Calculated properties

At the r2SCAN on HSE06 geometries level, tantalum replacing hafnium (Ta(Hf)) in ferroelectric orthorhombic HfO₂ (charge 0, spin 1/2, about C1 symmetry, nucleus: Ta with 7 O at 2.02 to 2.25 Å, part of the defect and with the most spin) (remark: the electron may be partly the host's own) shows a N↑ − N↓ in the atom's Voronoi cell of 0.677 electrons. According to transition-state theory on HSE06-D3(BJ)//r2SCAN+rVV10 with a CCSD(T) cluster correction, the reaction (O)2Si(SiCl3)Cl* + H2O → (O)2Si(SiCl3)(OH)* + HCl (co-reactant's ligand exchange; following O-H* + Si2Cl6 → O-Si(SiCl3)Cl2* + HCl and then O-H* + O-Si(SiCl3)Cl2* → (O)2Si(SiCl3)Cl* + HCl; the grafted Si is bonded to two O of the surface; SiCl3 = trichlorosilyl) on amorphous SiO₂ surface with 4.1 OH groups per square nanometer (calculated in a cell of 1.45 square nanometers) (remark: r2SCAN+rVV10 missed its lab check on barriers; a higher saddle may lie on the way; one patch of a glass that a learned potential made) has a base-10 logarithm of the forward reaction rate constant (s⁻¹) from the adsorbed complex at 300 °C of 3.6 and a base-10 logarithm of the forward reaction rate constant (s⁻¹) from the adsorbed complex at 400 °C of 4.7.